First-principles data

| crystal | symmetry | system | functional | result |
|---|---|---|---|---|
| CaSe2Y | P4/mmm, tetragonal | - | r²SCAN | DOS within ~0.4 eV of EF 0.309 states/eV per atom |
| SnTe (tin telluride) | P63/mmc, hexagonal | - | HSE | DOS within ~0.4 eV of EF 0.155 states/eV per atom |
| S2Se2SnTi | Cm, monoclinic | 1/1 superlattice | LDA | DOS within ~0.4 eV of EF 0.321 states/eV per atom |
| HfNb2Sc | Cmm2, orthorhombic | - | GGA-PBEsol | DOS within ~0.4 eV of EF 1.476 states/eV per atom; largest normal-mode wavenumber at the simulation cell's Brillouin-zone center 193.8 cm-1 |